Computed values

[r2SCAN+rVV10] (2×1) Si(001) with H termination everywhere else, band of the symmetric B-H stretch of BH2 bonded to Ge and Si (one mode per cell) at the reacting site after the step B2H6(g) → BH3* + BH3(g) (at the two atoms of one dimer (bare Si and bare Ge)), 2.4 nm² cell (remark: not checked against measurements; this method's intensities are noisy on Si and Ge, and weak ones by twofold or more; the product may have lower forms): surface-normal component of the infrared intensity per cell = 23 km/mol
[PBEsol] a-SiO2 surface at a coverage of 4.1 OH/nm², band of the O-H stretch of OH bonded to Si (2 modes per cell) at the reacting site before the step O-H* + Si(nPr)(OMe)3 → O-Si(nPr)(OMe)2* + MeOH, 1.5 nm² cell (remark: not checked against measurements; one small patch, and a learned potential made the glass; rough, from few k-points): absolute IR intensity A per cell (E ∥ surface, both directions summed) = 150 km/mol
[rev-vdW-DF2] β-Si3N4(0001) with NH2 and NH coverages of 6.0 and 6.0 nm⁻², band of the bend of NH bonded to two Si (2 modes per cell) at the reacting site before the step Mo(CO)6 → Mo(CO)5* + CO, 1.5 nm² cell (remark: not checked against measurements): surface-normal component of the infrared intensity per cell = 18 km/mol
[r2SCAN+rVV10] AlN(0001) with H2O on one quarter of the topmost Al atoms and OH on all the others, band of the Al-O stretch of OH bonded to Al (mixed with the motion of the slab's own bonds; 8 modes per cell), 1.0 nm² cell (remark: not checked against measurements; the slab has an unscreened polarization field; noisy force constants): surface-normal component of the infrared intensity per cell = 7.4 km/mol